{"compound": "a-In–Ga–Zn–O with cation ratio In:Ga:Zn = 10:1:1", "system": "In atom (bonded to 6 O at 2.08 to 2.33 Å), sample 5, generated by quenching, no defect introduced", "method": "LAK on r²SCAN geometries", "remark": "such values missed their lab check, which had only other elements; a learned potential made the glass", "C_Q (e²qQ/h) of ¹¹⁵In [MHz]": 108}
{"compound": "clean Cu(111) + 27.3 H/nm²", "system": "recoil ejection of Cu from the surface, Cu launched straight out along the surface normal, 9×Cu-Cu + 4×Cu-H bonds, 0.98 Å under the highest atom, A = 0.66 nm², T = 0 K", "method": "r²SCAN", "remark": "this method missed its lab check on differences between elements' cohesive energies", "unrelaxed binding energy of Cu (cost of removal as a neutral atom, all atoms fixed) [eV]": 4.82}
{"compound": "dissociation of adsorbed HCOOH to adsorbed COOH and H on Ru(0001) with 2.5 preadsorbed acetylacetonate ligands per nm²", "system": "1.59 nm² cell, acac: acetylacetonate", "method": "r²SCAN+rVV10//rev-vdW-DF2", "remark": "the same calculation in rev-vdW-DF2 missed its lab check on clean surfaces' barriers; any barrier to entering the layer is left out; the saddle is mainly another motion than the bond's breaking", "ETS relative to the gas-phase reactant [eV]": -0.69}
{"compound": "alpha-quartz SiO2", "space_group": "P3221", "system": "S on O's site next to S on O's site, in its lowest form at each charge", "method": "DD-r²SCAN", "remark": "depends on the cell's size; not checked against measurements", "relaxation volume in charge state +2 with the Fermi level at the valence band maximum [Å^3]": 16.6, "relaxation volume for q = +2, EF at the CBM [Å^3]": 57.9, "strain derivative of the defect formation energy, dE_f/dε, for biaxial tension in the (001) plane, q = +2, EF at the VBM [meV/%]": -113, "dE_f/dε for uniaxial stress ∥ [100] (ε > 0 in tension, q = +2, EF = E_VBM, min. over orientations) [meV/%]": -54, "maximum strain derivative of the defect formation energy over orientations, uniaxial tension along [100], charge state +2, Fermi level at the VBM [meV/%]": -38}
{"compound": "reaction Si2Cl6* → 2 SiCl3* on Si-terminated IrSi(011) (axes b < a < c) precovered with 19.1 Ir per nm²", "system": "1.57 nm² of surface per periodic cell", "method": "r²SCAN+rVV10//rev-vdW-DF2", "remark": "the same calculation in rev-vdW-DF2 missed its lab check on clean surfaces' barriers; DFT didn't follow the whole path; the saddle is mainly another motion than the bond's breaking", "ETS relative to the gas-phase reactant [eV]": -0.44}
{"compound": "AlN(10-10) with all Al on-top sites singly occupied by OH and all N on-top sites by H", "system": "band of the N-H stretch of hydrogen-bonded NH bonded to three Al (one mode per cell) at the reacting site after the step O-H* + HfCl4 → O-HfCl3* + HCl, cell covering 0.9 square nanometres", "method": "PBEsol", "remark": "the product may have lower forms", "bond length averaged over the stretching bonds [Å]": 1.046}
{"compound": "bare Mo(110)", "system": "band of the C-H stretch of CH3 bonded to N (the higher in wavenumber of 2 such; 2 modes per cell) at the reacting site after the step SiMe3(NMe2) → SiMe3* + NMe2*, 1.1 nm² cell", "method": "PBEsol", "remark": "not checked against measurements; the product may have lower forms", "per-cell infrared absorption intensity for light polarized normal to the surface [km/mol]": 43}
{"compound": "(111)-oriented germanium in which every top surface atom carries one H atom", "system": "etch step (*Ge)GeCl3 + HF(g) → *GeH + GeCl3F(g) (HF breaking the last Ge-Ge back bond), computational cell spanning 1.25 nm² in the surface plane", "method": "transition-state theory on r²SCAN+rVV10", "remark": "this method missed its lab check on barriers", "log10 reaction rate (s⁻¹ per free site, from gas, 1 Torr, 25 °C)": -28.6, "log10 reaction rate (s⁻¹ per free site, from gas, 1 Torr, 250 °C)": -15.2, "log10 reaction rate (s⁻¹ per free site, from gas, 1 Torr, 600 °C)": -8.0, "log10 of the rate constant in s⁻¹ for reaction from the adsorbed state at 25 °C": -23.6, "log10 of the rate constant in s⁻¹ for reaction from the adsorbed state at 250 °C": -8.5, "log10 of the rate constant in s⁻¹ for reaction from the adsorbed state at 600 °C": -0.5}
{"compound": "rutile tin dioxide", "space_group": "No. 136", "system": "complex formed by tantalum at the tin position and aluminum at the tin position (Ta_Sn–Al_Sn), most favourable atomic arrangement for each defect charge", "method": "HSE06", "remark": "not checked against measurements", "P_min (q = 0), lowest principal value of the elastic dipole tensor Pij (P > 0 for expansion) [eV]": -18.4, "intermediate eigenvalue of the elastic dipole tensor in charge state 0 (positive for lattice expansion) [eV]": -13.7, "elastic dipole tensor, max. principal value (q = 0, > 0 for expansion) [eV]": -9.5}
{"compound": "rutile TiO2", "space_group": "P42/mnm", "system": "Ru on Ti's site, net spin 3 μB at charge +1 and 2 μB at charge 0, in a metastable form at charge +1", "method": "DD-r²SCAN", "remark": "depends on the cell's size; the host also self-traps holes; such barriers missed their lab check, and real ones can be far lower", "classical thermal barrier for hole capture from the 1D configuration-coordinate model, starting charge state 0 [eV]": 0.25, "Marcus barrier for hole capture in charge state 0 [eV]": 0.23}
{"compound": "hydroxylated (0001) slab of hexagonal La2O3 bearing 10.0 OH per square nanometer of surface", "system": "reaction O-TaCl4* + H2O → O-TaCl3(OH)* + HCl (co-reactant's ligand exchange; following O-H* + TaCl5 → O-TaCl4* + HCl; the grafted Ta is bonded to two O of the surface; one surface proton has also moved), cell cross-section 1.20 nm² parallel to the surface", "method": "ωB97M-V//r²SCAN+rVV10", "remark": "not checked against measurements", "energy of reaction between isolated reactants and isolated products [eV]": 0.26, "reaction energy from separated reactants to separated products, best site found [eV]": 0.16, "pre-desorption reaction energy, from separated reactants to adsorbed products [eV]": -0.14, "desorption energy of the gaseous product [eV]": 0.40}
{"compound": "boron nitride", "space_group": "No. 216", "system": "boron on the nitrogen site (B_N), defect charge +4, point group C3v", "method": "HSE06 at r²SCAN's lattice", "average B–N bond length over 3 bonds to the defect B [Å]": 1.570}
{"compound": "bond scission in CHCHC* yielding CCHC* + H* on Si-terminated HfSi(210) (axes chosen so that b < c < a)", "method": "r²SCAN+rVV10//rev-vdW-DF2", "remark": "not checked against measurements", "reaction energy for separately adsorbed reactants and products [eV]": 0.67}
{"compound": "a-In–Ga–Zn–O with cation ratio In:Ga:Zn = 3:1:2", "system": "In atom (neighbours O at 2.14, 2.23, 2.24, 2.24 and 2.42 Å; H at 1.81 Å; nearest metal Zn at 3.01 Å; 1.8 Å from the defect) at an O vacancy with one H 2.1 Å away (charge -1; as H on metal; the missing O was bonded to 3 In; the metals nearest to the vacant site are In at 1.8 Å, In at 2.1 Å, In at 2.5 Å, In at 3.7 Å and In at 3.7 Å)", "method": "HSE06 on r²SCAN geometries", "remark": "such values missed their lab check, which had only other elements; a learned potential made the glass; the structure isn't a minimum in HSE06; it may ionize in a larger cell; metals trap two of the electrons, and in HSE06 such forms are almost never as stable as charge +1", "C_Q (e²qQ/h) of ¹¹⁵In [MHz]": 322, "asymmetry parameter of the nuclear quadrupole interaction": 0.51}
{"compound": "amorphous SiO2 sandwiched between TaN(001) electrodes with 4.0 additional O atoms/nm²", "system": "O atom (bonded to 1 Si at 1.60 Å and 1 Ta at 1.88 Å with an angle of 176°; 3.1 Å from the defect's centre; 1.8 Å into the amorphous SiO2 from the electrode's outer plane) at O on N's site (in the electrode's outer plane) in a stack", "method": "r²SCAN ΔSCF", "remark": "atoms' shifts narrowly missed their lab check; one small model of the interface; the shift's zero is unsure by a few tenths of an eV", "O 1s binding energy shift with respect to the average in defect-free amorphous SiO2 at 3–5.5 Å from the metal [eV]": -1.54}
{"compound": "Al(CH3)3* ⟶ Al(CH3)2* + CH3* on Al/Co-terminated CoAl(110) with an Cl areal density of 6.6 atoms per nm²", "system": "0.91 nm² of surface per periodic cell", "method": "RPBE//rev-vdW-DF2", "remark": "the saddle has no imaginary mode on a rigid slab; the layer rearranges into a higher form than its reference, and a lower one may exist; it binds differently on the clean surface; DFT didn't follow the whole path; the clean surface's value is doubtful", "ΔΔE_TS (covered − clean, each vs. gas phase) [eV]": 1.41}
{"compound": "amorphous In-Ga-Zn oxide (In:Ga:Zn = 3:2:1)", "system": "O atom (bonded to 1 In and 2 Ga; 2.38 Å from the defect) at interstitial H (charge -1; as a hydroxyl; nearest metals In at 2.6 Å, Ga at 2.6 Å, In at 2.6 Å, In at 2.6 Å and Ga at 2.9 Å)", "method": "HSE06 on r²SCAN geometries", "remark": "such values missed their lab check; a learned potential made the glass; it may ionize in a larger cell; metals trap two of the electrons, and in HSE06 such forms are almost never as stable as charge +1", "NQCC C_Q for ¹⁷O [MHz]": 4.13}
{"compound": "ordered In0.75Al0.25As", "space_group": "No. 215", "system": "platinum at the indium position (Pt_In), alloy with an ordered atomic arrangement", "method": "HSE06", "remark": "spin-orbit coupling matters here, and is left out; less sure for a partly filled d or f shell", "(0/+) CTL above the VBM [eV]": 0.22, "(0/+) CTL below the CBM [eV]": 0.82, "(-/0) CTL above the VBM [eV]": 0.63, "(-/0) CTL below the CBM [eV]": 0.40}
{"compound": "CHCC adsorbed on Ir(100)", "method": "r²SCAN+rVV10//rev-vdW-DF2", "remark": "the same calculation in rev-vdW-DF2 missed its lab check", "ΔEf [CH4(g)/H2(g) reference] [eV]": 4.00}
{"compound": "α-bismuth telluride", "system": "tungsten in an interstitial position (W_i), at the chemical-potential limit giving the lowest formation energy, Δμ(W) = 0 eV (elemental reference)", "method": "r²SCAN+rVV10 with HSE06 band edges", "remark": "a lower state may be missing; not checked against measurements", "E_f(q = 0, EF = E_VBM) [eV]": 3.54, "E_f(q = -1, EF = E_VBM) [eV]": 4.68, "E_f(q = -2, EF = E_VBM) [eV]": 5.73, "E_f(q = -3, EF = E_VBM) [eV]": 6.58, "E_f(q = -4, EF = E_VBM) [eV]": 7.85, "formation energy with the Fermi level at midgap [eV]": 2.68}
{"compound": "ruthenium monosilicide", "space_group": "No. 221", "system": "gallium diffusion by exchange with a vacancy, on the Si sublattice, in a pair with one Si vacancy", "method": "r²SCAN", "Bader charge on Ga at the saddle point [e]": 0.58, "transition-state gallium magnetic moment [μB]": 0, "saddle-point relaxation volume [Å^3]": 2.0, "closest Ga-Ru contact in the saddle-point configuration [Å]": 2.29}
{"compound": "bulk crystalline InF3", "space_group": "R-3c", "system": "etch reaction InF3(s) + H2O(g) → InF2(OH)(g) + HF(g)", "method": "HSE06-D3(BJ)//r²SCAN+rVV10", "remark": "only r2SCAN+rVV10 has a lab check's verdict", "total reaction energy per atom removed [eV]": 3.54}
{"compound": "gaseous BMe2(dmp)", "system": "name: (3-dimethylaminopropyl)dimethylborane", "method": "ωB97X-D3(BJ)", "shortest distance from the central boron atom to a ligand carbon atom [Å]": 1.626, "longest center-to-ligand B–C distance [Å]": 1.642, "B–N distance [Å]": 1.716, "C-B-C bond angle (min.) [degrees]": 111, "largest C–B–C bond angle [degrees]": 116, "minimum bond angle θ(C–B–N) [degrees]": 98}
{"compound": "otherwise H-terminated Si(001)-(2×1)", "system": "reaction AsHC(CH3)3* → AsH2* + CH2C(CH3)2(g) (β-hydride elimination; the group's β H atom goes to the As atom that bore the alkyl) at the two atoms of one dimer (Si-AsHC(CH3)3 and Si-H), cell cross-section 2.36 nm² parallel to the surface", "method": "HSE06-D3(BJ)//r²SCAN+rVV10 with a ωB97M-V cluster correction", "remark": "not checked against measurements", "ΔE_rxn (separated products) [eV]": 1.13, "reaction energy, final state = products on the surface before desorption [eV]": 0.89, "desorption energy of the gaseous product [eV]": 0.24}